Simulation summary

Within RPBE, vacancy-assisted diffusion of substitutional germanium on cobalt sites in hcp cobalt [P63/mmc] (path: the lowest for long-range travel) is found to have an activation barrier for hopping of 0.94 eV.
the first transition state in the aqueous cleavage of the Si-N bond of Si(NHSiH3)2(OH)-NHSiH3 (a cluster model of silicon nitride) by HF (3 further explicit waters, etchant at 1 mol/L, associative path; at this point: Si-F forms) was studied in ωB97M-V/SMD//B3LYP-D4, where its Wiberg bond order between the central Si and the leaving N equals 0.74, its intrinsic atomic orbital (IAO) charge on the Si center equals 1.79 e, its IAO-derived partial atomic charge on the N being displaced equals -1.19 e and its Wiberg bond order (WBO) of the forming silicon–fluorine bond equals 0.16.
Within r2SCAN+rVV10, wurtzite Al0.67Sc0.33N alloyed with Ga at 8.33% of the cation sites (zero pressure, one Al28Sc16Ga4N48 SQS) (remark: this method missed its lab check) is found to have a k_t² of 19.8 %.
gaseous InCl2(NSi2H6) (name: dichloro(disilylamido)indium) was studied in binary-encounter-Bethe (BEB) theory on Hartree-Fock orbitals with an ωB97M-V threshold (remark: not checked against measurements), where its electron-impact ionization rate constant (Maxwellian EEDF, T_e = 2 eV) equals 3.2e-16 m³/s, its electron-impact ionization rate constant (Maxwellian EEDF, T_e = 3 eV) equals 3.1e-15 m³/s, its electron-impact ionization rate constant (Maxwellian EEDF, T_e = 5 eV) equals 2.3e-14 m³/s and its electron-impact ionization rate constant (Maxwellian EEDF, T_e = 10 eV) equals 1.3e-13 m³/s.
a-InGaZnO4 (cooled at 3 K/ps) with interstitial O (at a site where it rests at charge 0 as a peroxide ion, with O bonded to Zn at 2.08 Å, Ga at 2.20 Å, Zn at 2.21 Å, and O bonded to Ga at 1.93 Å, In at 2.20 Å) was studied in hybrid DFT (HSE06) (remark: a learned potential made the glass; not checked against measurements, and a related check on crystals missed; the RPA puts such levels lower in energy; one site in one model), where its trap depth E_c − E_t (0/2-) equals 0.71 eV.
An O atom (bonded to 4 Al at 1.78 to 2.07 Å; 4.9 Å into the amorphous Al2O3 from the interface at the Ga face (0001) of Al0.25Ga0.75N) in a stack of Al2O3 on Al0.25Ga0.75N(0001) was studied in r2SCAN ΔSCF on HSE06 geometries (remark: atoms' shifts narrowly missed their lab check; one small model of the interface; the glass has partly ordered), where its O 1s core-level shift with respect to the mean binding energy in the a-Al2O3 interior equals -0.11 eV.
Within ωB97M-V/SMD//B3LYP-D4 with no outer waters, the reaction [Fe(H2O)6]³⁺ + CN⁻ ⇌ [Fe(CN)(H2O)5]²⁺ + H2O in aqueous solution (ligand, in any protonation state: cyanide) (remark: this method missed its lab check; the method's mean absolute error on like measurements is 8.1 log units) is found to have a decadic logarithm of the complexation constant at 25 °C of 12.5 and a standard reaction free energy ΔG° at 25 °C of -71.4 kJ/mol.
Au randomly substituted for Al in purple gold [Fm-3m] (5.8 defects per 100 lattice sites, i.e. 9% of the Al sublattice) was studied in DFT (PBEsol), where its calculated density equals 8.54 g/cm³ and its relative volume difference from the pristine crystal with the same number of sites (uncertain by 0.5 percentage points or more) equals 1.0 %.
the reaction CH3CH2C* → CH3CHC* + H* on Ni/Si-terminated NiSi(111) was studied in optB88-vdW//rev-vdW-DF2 (remark: the same calculation in rev-vdW-DF2 missed its lab check), where its forward barrier E_a,fwd, referenced to the adsorbed reactant equals 0.76 eV.
D019 MoIr3 was studied in r2SCAN + SOC + Boltzmann transport (remark: the same calculation in r2SCAN missed its lab check), where its phonon-limited electrical resistivity along a at 673 K equals 42.5 μΩ·cm, its electron-phonon resistivity at 673 K along [001] equals 39.6 μΩ·cm and its phonon-limited electrical resistivity at 673 K, averaged over directions equals 41.5 μΩ·cm.
Within r2SCAN+rVV10, Mg and Ti co-doped wurtzite AlN (8.33% and 8.33% of cation sites, respectively) ((0001)-oriented film at 0% epitaxial strain, biaxial, one Al40Mg4Ti4N48 special quasirandom structure, uniform switching through the hexagonal layered (h-BN-type) phase) (remark: not checked against measurements) is found to have an activation barrier for ferroelectric switching of 318.9 meV per formula unit, an energy of the switched state relative to the initial state, with the dopant sites unchanged of 5.8 meV per formula unit and a P_s along c (ΔP/2) of 129.0 μC/cm².
aqueous [Ga(C2O4)2(H2O)2]⁻ (octahedral, singlet, ligand bound by 4 carboxyl O; ligand, in any protonation state: oxalate) was studied in ωB97M-V/SMD//B3LYP-D4 with no outer waters, where its highest occupied MO energy equals -10.065 eV, its orbital energy of the possibly diffuse LUMO equals 0.603 eV, its continuum solvation free energy ΔG_solv equals -410.2 kJ/mol and its dipole moment (origin at the center of mass) equals 20.29 D.
A Ga atom (neighbours O at 1.79, 1.87, 1.89 and 2.01 Å; nearest metal Zn at 2.77 Å; 2.5 Å from the defect) at an O vacancy (charge +2; the missing O was bonded to 3 Ga; nearest metals Ga at 2.5 Å, Ga at 2.7 Å, Ga at 3.3 Å, Zn at 3.3 Å and Zn at 3.4 Å) in amorphous In-Ga-Zn oxide (In:Ga:Zn = 1:2:1) was studied in r2SCAN ΔSCF (remark: not checked against measurements; a learned potential made the glass; includes a lasting rearrangement of the glass; without the cell's charged background, about 0.2 eV higher per unit of positive charge), where its Ga 2p chemical shift in binding energy, referenced to the average of all Ga sites in the defect-free film equals 0.96 eV.
Within r2SCAN+rVV10//rev-vdW-DF2, the reaction Al(CH3)ClI* → AlClI* + CH3* on Al-terminated γ-TiAl(110) (remark: the same calculation in rev-vdW-DF2 missed its lab check; the slab's lower magnetic state isn't used) is found to have a forward barrier E_a,fwd, referenced to the adsorbed reactant of 0.31 eV and a transition-state energy relative to the gas-phase reactant of -1.64 eV.
Within RPBE//rev-vdW-DF2, the reaction Ti(C6H6)2* → Ti(cyclo[CCHCHCHCHCH])(C6H6)* + H* on Al-terminated Al3Ti(110) (remark: the barrier may be too low, as DFT didn't follow the whole path; the reactant is unbound in this method, so this means little) is found to have a forward barrier E_a,fwd, referenced to the adsorbed reactant of 0.81 eV.
XeF2 adsorbed on Si(100)-(2×1), with one H on each dimer atom (coverage 0.85 per nm², intact) was studied in r2SCAN+rVV10 (remark: at best metastable, as a reacted form is lower in r2SCAN+rVV10), where its distortion energy of the surface on adsorption equals 0.00 eV, its distortion energy of the adsorbate, E_dist,ads equals 0.00 eV, its interaction energy of the deformed adsorbate and surface equals -0.24 eV, its E_c^nl contribution to E_ads equals -0.17 eV, its change in zero-point vibrational energy on adsorption equals 0.01 eV and its maximum harmonic frequency of the adsorbate equals 535 1/cm.
Hydrogen in an interstitial position next to the silicon vacancy in 4H-silicon carbide (4H crystal, hexagonal (h) silicon lattice site, Q = 0, electron spin 3/2, roughly C3v defect geometry) was studied in r2SCAN on HSE06 geometries (remark: a state with opposed spins is lower; not HSE06's ground state), where its summed spin population Σρ(C) equals 2.79 electrons, its summed spin population Σρ(H) equals 0.09 electrons and its summed spin population Σρ(Si) equals 0.12 electrons.
Phosphorus incorporated on the selenium sublattice in zinc-blende ZnSe was studied in DFT (r2SCAN), where its shortest P–Zn bond length, q = 0 equals 2.30 angstrom and its Δr(P) from the lattice site, q = 0 equals 0.05 angstrom.
Within non-spin-polarized r2SCAN+rVV10//rev-vdW-DF2 in VASP, the reaction cyclo[C(CH2CH3)CH2CH2CH2CH2CH]* → cyclo[C(CH2CH3)CH2CH2CH2CHCH]* + H* on Mo(321) (remark: the same calculation in rev-vdW-DF2 missed its lab check; these minima needn't be the lowest) is found to have a forward barrier height from the neighboring reactant-side minimum to the saddle point of 0.203 eV and a reverse barrier from the local minimum just after the transition state of 0.653 eV.
Substitutional cadmium in carbon [Fd-3m] (charge state +1, 3 unpaired electrons, free-carrier scattering neglected, defect concentration 1 × 10²⁰ cm⁻³) was studied in PBEsol (partly with r2SCAN force constants) + T-matrix and Boltzmann transport (remark: the same calculation in r2SCAN missed its lab check on dopants that give free carriers; leaves out scattering by the defect's spin or reorientation; from a small supercell, whose images affect the defect strongly), where its mean phonon-defect scattering rate τ⁻¹ at 4 THz from the mass perturbation V_M alone equals 5.7 ns⁻¹, its mean phonon-defect scattering rate τ⁻¹ at 6 THz from the mass perturbation V_M alone equals 98 ns⁻¹, its mean phonon-defect scattering rate τ⁻¹ at 8 THz from the mass perturbation V_M alone equals 870 ns⁻¹, its mean phonon-defect scattering rate τ⁻¹ at 12 THz from the mass perturbation V_M alone equals 100 ns⁻¹, its mean phonon-defect scattering rate τ⁻¹ at 16 THz from the mass perturbation V_M alone equals 60 ns⁻¹ and its mean phonon-defect scattering rate τ⁻¹ at 24 THz from the mass perturbation V_M alone equals 80 ns⁻¹.
Within HSE06 on r2SCAN geometries, an O atom (bonded to 1 In and 3 Zn; 2.72 Å from the defect) at an O vacancy holding two H (charge 0; as two H on metals; the missing O was bonded to 1 In and 3 Zn; nearest metals Zn at 1.9 Å, Zn at 1.9 Å, In at 2.1 Å, Zn at 2.2 Å and In at 3.6 Å) in amorphous mixed oxide of indium, gallium and zinc in the atomic proportions 5:1:6 (remark: such values missed their lab check; a learned potential made the glass) is found to have a ¹⁷O quadrupole coupling C_Q (eQV_zz/h) of -3.58 MHz.
Within rev-vdW-DF2, the reaction Ni(CH2CHCH2)2* + H* → Ni(CH2CHCH2)* + CH3CHCH2* on the Ni(111) surface (remark: the saddle is only one stage's, and another may be higher; DFT didn't follow the whole path) is found to have a d(Ni–C) at the transition state for the bond being cleaved of 2.07 angstrom, a C-H separation at the saddle point for the nascent bond of 1.51 angstrom, a transition-state imaginary-mode wavenumber with immobile slab atoms, sign dropped of 967 1/cm, a net atomic Bader charges summed over the adsorbate in the transition state of -0.45 e and a ZPE correction to E_a,fwd of -0.02 eV.
Within RPBE-D3//r2SCAN+rVV10, Si(OEt)4 adsorbed on bare MgO(100) (molecular adsorbate, areal density 0.71 nm⁻²) (remark: not checked against measurements) is found to have an E_ad (negative values indicate attraction to the surface) of -2.06 eV.
oxygen vacancy with incorporated sulfur near the interface between amorphous Al2O3 and the amorphous InGaZnO4 beneath it (within non-crystalline Al2O3, 0.4 Å from interface no. 2) was studied in hybrid DFT (HSE06) (remark: one site in one model; a metastable level; the glass itself may hold the carrier; the defect moves or rebonds away from this site; includes a wider rearrangement of the stack; its depth differs with its charge; this method missed its lab check), where its (+4/+3) charge transition level above the VBM of amorphous InGaZnO4 equals 1.94 eV.